Calculated properties

When Ga5Al3As8 [R3m] (R3m order with 12% unlike pairs) is calculated with r²SCAN, the energy relative to the R3m order with 38% unlike pairs is -1.427 meV/atom.